{"formula": "unsupported (011) nanosheet comprising 8 cationic layers of orthorhombic Pca21-HfO2", "case": "P along c, 2 F⁻ adsorbed on the P+ surface and 2 F substituting for O on the P− surface per 37 Å²", "xc": "r2SCAN on r2SCAN+rVV10 geometries", "remark": "not checked against measurements", "E_rel of the parent crystal (reference: bulk monoclinic P21/c) [meV per cation]": 61.7}
{"formula": "unsupported (101) nanosheet comprising 8 cationic layers of orthorhombic Pca21-Hf0.5Zr0.5O2", "case": "c as the polar axis, Hf layers alternating with Zr layers, each surface carrying 5 adsorbed H2O per 37 Å²", "xc": "PBEsol on r2SCAN+rVV10 geometries", "remark": "not checked against measurements", "E_rel of the parent crystal (reference: bulk monoclinic P21/c) [meV per cation]": 55.2}
{"formula": "unsupported (111) nanosheet comprising 5 cationic layers of orthorhombic Pca21-ZrO2", "case": "polar c axis, coverage of 3 H2O per 46 Å² on each face", "xc": "r2SCAN+rVV10", "remark": "not checked against measurements", "E_rel of the parent crystal (reference: bulk monoclinic P21/c) [meV per cation]": 34.8}